compound	space group	case	method	remark	lattice thermal conductivity at 300 K with defect scattering from force-constant changes only [W/m-K]
3C-SiC	F-43m	carbon-site chlorine, +1 charge state, 1 × 10²⁰ defects per cm³, excluding phonon scattering by free carriers	HSE06 (partly with r2SCAN force constants) + T-matrix and Boltzmann transport	the same calculation in r2SCAN missed its lab check on dopants that give free carriers; the defect's scattering is probably a little low; may not be converged in the phonon mesh; from a small supercell, whose images affect the defect strongly	266
zinc-blende AlAs	-	aluminum-site germanium, +1 charge state, 1 × 10²⁰ defects per cm³, excluding phonon scattering by free carriers	r2SCAN + T-matrix and Boltzmann transport	this method missed its lab check on dopants that give free carriers; the defect's scattering is probably a little low	81.3